Simulation summary

## Zn2HgS3 (P1)
DFT (LDA) results
remark: doubtful: it includes the strain energy of another functional's geometry
E_mix (ref. HgS and ZnS, both P3221): 41.17 meV/atom